First-principles data

When MgPdNiIn (F-43m) is calculated with r²SCAN, the E<sub>form</sub> is -0.4 eV per atom. We ran HSE06 on ordered CaSnAs<sub>0.5</sub>P<sub>0.5</sub> (P4mm) (remark: doubtful: it includes the strain energy of another functional's geometry) and found that its E<sub>form</sub> is -0.8 eV per atom. When SrCo<sub>4</sub>RhP<sub>2</sub> (Immm) is calculated with PBEsol, the E<sub>form</sub> is -0.5 eV per atom. We ran PBEsol on Ti<sub>4</sub>WGe<sub>3</sub> (I4/mcm) and found that its E<sub>form</sub> is -0.7 eV per atom. We ran SevenNet-l3i5 (machine-learned potential) on NaAcPb2Se3S (Imm2) and found that its E<sub>form</sub> is -1.2 eV per atom. When TiMo<sub>2</sub> (I4/mmm) is calculated with LDA (remark: doubtful: it includes the strain energy of another functional's geometry), the E<sub>form</sub> is -0.2 eV per atom. When Sc<sub>3</sub>O (P6<sub>3</sub>22) is calculated with HSE06 (remark: doubtful: it includes the strain energy of another functional's geometry), the E<sub>form</sub> is -1.5 eV per atom. When NaZr<sub>3</sub>O<sub>6</sub> (Cm) is calculated with vdW-DF (remark: doubtful: it includes the strain energy of another functional's geometry), the E<sub>form</sub> is -3.2 eV per atom. When Ir<sub>2</sub>Ni<sub>5</sub>Pt<sub>7</sub>Ag<sub>2</sub> (I-42m) is calculated with PBEsol, the E<sub>form</sub> is 0.1 eV per atom. We ran LDA on U<sub>3</sub>FePt<sub>2</sub>Ga<sub>3</sub> (P-6) and found that its E<sub>form</sub> is -0.4 eV per atom. When VPdAu (I4mm) is calculated with LDA (remark: doubtful: it includes the strain energy of another functional's geometry), the E<sub>form</sub> is -0.2 eV per atom. When WIr3 (Pm-3m) is calculated with r²SCAN, the E<sub>form</sub> is -0.3 eV per atom. We ran BEEF-vdW on V<sub>3</sub>Pt<sub>5</sub> (Amm2) (remark: doubtful: it includes the strain energy of another functional's geometry) and found that its E<sub>form</sub> is -0.4 eV per atom. When Hf<sub>4</sub>O (Fdd2) is calculated with PBEsol, the E<sub>form</sub> is -1.1 eV per atom. We ran PBEsol on hexagonal YGaO<sub>3</sub> (P6<sub>3</sub>cm) and found that its E<sub>form</sub> is -2.8 eV per atom. When Pd<sub>2</sub>Hf<sub>3</sub>Si<sub>4</sub> (C2/m) is calculated with PET-OMat-S (machine-learned potential), the E<sub>form</sub> is -0.7 eV per atom.